DFT results

r2SCAN+rVV10 run on TiNb12Se25 (titanium niobium selenide) in Pm, monoclinic finished: density = 5.84 g/cm³, energy above competing phases = 40 meV/atom, cohesive energy = 5.05 eV/atom, states at Fermi level = 0.27 per eV per atom
r²SCAN run on Li2ScSiN3 in C2/m, monoclinic finished: energy of formation = -1.2 eV per atom
r²SCAN run on MoRhSi2 (molybdenum rhodium silicide) in P21, monoclinic finished: energy of formation = -0.5 eV per atom
r²SCAN run on Nb2Rh9Te2 (niobium rhodium telluride) in I4mm, tetragonal finished: volume = 17 Å³ per atom